1. BaSrScSbO6 [R3], fixed BaSrScBiO6 cell: r2SCAN meta-GGA CBM effective mass 0.59 m_e
2. LuTaO4 [Cmc21], +2% uniaxial strain parallel to [001]: DFT (PBEsol) CBM effective mass 1.65 m_e
3. HgMgSeTe [Pmn21]: DFT (PBEsol) CBM effective mass 0.07 m_e
4. PdSiS [Pca21]: HSE06 hybrid DFT CBM effective mass 0.19 m_e
5. Sr4Zr3O10 [I4/mmm], +3% strain along [100], no Poisson relaxation: TM CBM effective mass 0.54 m_e
6. InAsO4 [P21/c]: vdW-DF-cx CBM effective mass 0.19 m_e
7. Al4SbAs3 [Amm2]: r2SCAN meta-GGA CBM effective mass 0.21 m_e
8. In3Ga5Se5S3 [P3m1], +1.5% equibiaxial strain in (0001), other strain components zero: rev-vdW-DF2 CBM effective mass 0.10 m_e